Simulation summary

DFT-PBEsol predicts that RuNiGeSi (space group Pm) has an average of the 10 shortest interatomic distances from the Ru site of 2.622 Å.
DFT-PBE gives Ru₃PtGeSi₃ (space group Pm, No. 6) an average of the 10 shortest interatomic distances from the Ru site of 2.683 Å.
DFT-r2SCAN gives RuPt₂CoSi₄ (space group Pm, No. 6) an average of the 10 shortest interatomic distances from the Ru site of 2.605 Å.
DFT-PBEsol predicts that RuPdNi2Si4 (space group Pm) has an average of the 10 shortest interatomic distances from the Ru site of 2.568 Å.
DFT-PBE gives RuPdCo2Ge4 (space group Pm) an average of the 10 shortest interatomic distances from the Ru site of 2.670 Å.
DFT-r2SCAN gives NiRu₃GeSi₃ (space group Pm, No. 6) an average of the 10 shortest interatomic distances from the Ru site of 2.635 Å.
DFT-PBE predicts that Ni₃RuGeSi₃ (space group Pm, No. 6) has an average of the 10 shortest interatomic distances from the Ru site of 2.590 Å.
DFT-PBE gives Ru₂Pt₂GeSi₃ (space group Pm, No. 6) an average of the 10 shortest interatomic distances from the Ru site of 2.673 Å.
DFT-PBEsol predicts that Pt3RuSiGe3 (space group Pm) has an average of the 10 shortest interatomic distances from the Ru site of 2.674 Å.
DFT-PBE gives CoRuNi2Si4 (space group Pm) an average of the 10 shortest interatomic distances from the Ru site of 2.575 Å.